{"formula": "La4Ni3O12", "sg": "C2/m", "xc": "hybrid DFT (HSE06)", "theoretical Eg^dir [eV]": 2.21}
{"formula": "LiOH", "sg": "P4/nmm", "xc": "hybrid DFT (HSE06)", "theoretical Eg^dir [eV]": 6.11}
{"formula": "La3CuSnSe3", "sg": "Cc", "xc": "hybrid DFT (HSE06)", "theoretical Eg^dir [eV]": 0.68, "theoretical energy gap including spin-orbit interaction [eV]": 0.61}
{"formula": "Cu2CdHfS4", "sg": "P-42m", "xc": "hybrid DFT (HSE06)", "theoretical Eg^dir [eV]": 2.82, "theoretical energy gap including spin-orbit interaction [eV]": 2.64}
{"formula": "TiS2", "sg": "R-3m", "measured": "TiS2 (hexagonal, P-3m1): density = 3.22 g/cm³", "xc": "HSE06+D3", "theoretical Eg^dir [eV]": 1.07, "mass per unit volume [g/cm^3]": 3.14, "decomposition energy (negative if stable) [meV per atom]": 45}
{"formula": "Zn9B2N8", "sg": "P213", "xc": "hybrid DFT (HSE06)", "theoretical Eg^dir [eV]": 1.74}
{"formula": "W10S19", "sg": "Pmc21", "xc": "hybrid DFT (HSE06)", "theoretical Eg^dir [eV]": 0.48}
{"formula": "Dy3InSe6", "sg": "Pnnm", "xc": "hybrid DFT (HSE06)", "remark": "4f levels left out", "theoretical Eg^dir [eV]": 1.38, "theoretical energy gap including spin-orbit interaction [eV]": 1.33}
{"formula": "Sr3C4Te", "sg": "C2/m", "xc": "hybrid DFT (HSE06)", "theoretical Eg^dir [eV]": 2.74}
{"formula": "CuHgBe2InTe5", "sg": "P1", "xc": "hybrid DFT (HSE06)", "theoretical Eg^dir [eV]": 1.79, "theoretical energy gap including spin-orbit interaction [eV]": 1.54, "mass per unit volume [g/cm^3]": 6.20, "decomposition energy (negative if stable) [meV per atom]": 27}
{"formula": "Sr2Si5N8", "sg": "Pnma", "measured": "Sr2Si5N8 (Pmn21): optical gap = 4.4 eV (approximate, reflection spectrum)", "xc": "hybrid DFT (HSE06)", "theoretical Eg^dir [eV]": 4.59}
{"formula": "K7Ga9S16", "sg": "P-1", "xc": "hybrid DFT (HSE06)", "theoretical Eg^dir [eV]": 3.62, "theoretical energy gap including spin-orbit interaction [eV]": 3.47}
{"formula": "Cu2BeSiSe2S2", "sg": "Pc", "xc": "hybrid DFT (HSE06)", "theoretical Eg^dir [eV]": 3.03, "mass per unit volume [g/cm^3]": 4.38, "decomposition energy (negative if stable) [meV per atom]": 12}
{"formula": "Y3AsSe3", "sg": "I4132", "xc": "hybrid DFT (HSE06)", "theoretical Eg^dir [eV]": 1.16, "theoretical energy gap including spin-orbit interaction [eV]": 1.03}
{"formula": "As4S6", "sg": "Fd-3m", "measured": "As4S6 (amorphous): optical gap = 2.26 eV (298 K, photon energy where absorption coefficient is 100 cm-1); As4S6 (phase not stated): smallest direct gap = 2.9 eV (single crystal, optical absorption and reflectivity)", "xc": "hybrid DFT (HSE06)", "theoretical Eg^dir [eV]": 2.97, "theoretical energy gap including spin-orbit interaction [eV]": 2.95}
{"formula": "double perovskite Ca3TeO6", "xc": "hybrid DFT (HSE06)", "theoretical Eg^dir [eV]": 5.88}
{"formula": "NaBaAgSiO4", "sg": "P212121", "xc": "hybrid DFT (HSE06)", "theoretical Eg^dir [eV]": 3.80, "theoretical energy gap including spin-orbit interaction [eV]": 3.76}
{"formula": "NbSbO5", "sg": "P21/c", "xc": "DFT (PBEsol)", "theoretical Eg^dir [eV]": 2.55}
{"formula": "LuV2O6", "sg": "P-1", "xc": "r2SCAN+U", "theoretical Eg^dir [eV]": 1.27}
{"formula": "CsNb3O8", "sg": "Pnma", "xc": "hybrid DFT (HSE06)", "theoretical Eg^dir [eV]": 4.14, "theoretical energy gap including spin-orbit interaction [eV]": 3.98, "mass per unit volume [g/cm^3]": 4.40, "decomposition energy (negative if stable) [meV per atom]": 23}
{"formula": "Li3GeBO5", "sg": "Pna21", "xc": "B3LYP", "theoretical Eg^dir [eV]": 6.97, "theoretical energy gap including spin-orbit interaction [eV]": 6.92, "mass per unit volume [g/cm^3]": 3.35}
{"formula": "triclinic CuWO4", "xc": "hybrid DFT (HSE06)", "theoretical Eg^dir [eV]": 3.60}
{"formula": "pseudowollastonite-type SrSiO3", "xc": "hybrid DFT (HSE06)", "theoretical Eg^dir [eV]": 6.53}
{"formula": "NaScTe2", "sg": "R-3m", "xc": "r2SCAN+rVV10", "theoretical Eg^dir [eV]": 1.53}
{"formula": "K2Bi(BO3)(CO3)", "sg": "R-3m", "xc": "hybrid DFT (HSE06)", "theoretical Eg^dir [eV]": 4.62}
{"formula": "CaGe2O5", "sg": "Pbam", "measured": "CaGe2O5 (phase not stated): density = 4.86 g/cm³", "xc": "hybrid DFT (HSE06)", "theoretical Eg^dir [eV]": 4.89, "mass per unit volume [g/cm^3]": 5.07, "decomposition energy (negative if stable) [meV per atom]": 5}
{"formula": "GaGeSe", "sg": "R-3m", "xc": "hybrid DFT (HSE06)", "theoretical Eg^dir [eV]": 1.03, "theoretical energy gap including spin-orbit interaction [eV]": 0.98}
{"formula": "Ac4AsP3", "sg": "Pm-3m", "xc": "hybrid DFT (HSE06)", "theoretical Eg^dir [eV]": 0.50}
{"formula": "Mg2Zn2Ta2O9", "sg": "P-3c1", "xc": "hybrid DFT (HSE06)", "theoretical Eg^dir [eV]": 4.98, "theoretical energy gap including spin-orbit interaction [eV]": 4.96, "mass per unit volume [g/cm^3]": 6.96, "decomposition energy (negative if stable) [meV per atom]": 23}
{"formula": "RbTiO3", "sg": "C2/m", "xc": "hybrid DFT (HSE06)", "theoretical Eg^dir [eV]": 4.87, "theoretical energy gap including spin-orbit interaction [eV]": 4.81}
{"formula": "In2GaO4(OH)", "sg": "Pmn21", "xc": "hybrid DFT (HSE06)", "theoretical Eg^dir [eV]": 3.40}
{"formula": "Ca4PrTb3Al4Te16", "sg": "P1", "xc": "hybrid DFT (HSE06)", "remark": "4f levels left out", "theoretical Eg^dir [eV]": 1.99, "theoretical energy gap including spin-orbit interaction [eV]": 1.63}